Simulation summary

| formula | symmetry | system | functional | result |
|---|---|---|---|---|
| Ca3WO6 | R-3 | (11-20) surface, ending in half a plane of O over Ca, CaO2, 2 O, 2 W, 2 O, CaO2, Ca, 2 O and 2 Ca, from the bulk band edges | r2SCAN | electron affinity 2.1 eV |
| orthorhombic perovskite bismuth indate | Pna2_1 | (010)-oriented surface, outermost layer O, subsurface O and O | r2SCAN | surface energy 1.0 J/m2 |